When the $\mathrm{Sn_{Si}}$-$\mathrm{V_{Si}}$ complex in c-Si (charge -1, spin 1/2, about C2h symmetry, nucleus: Si with 4 Si at 2.35 to 2.36 Å, 3.9 Å from the atom with the most spin, mean of 4 alike) is calculated with r2SCAN on HSE06 geometries (remark: sensitive to the k-mesh; the isotropic part lacks core polarization), the ²⁹Si isotropic hf coupling (A$_{xx}$ + A$_{yy}$ + A$_{zz}$)/3 is -9.42 MHz and the anisotropic part b of the silicon-29 hyperfine interaction (where A∥ = a + 2b) is -2.35 MHz.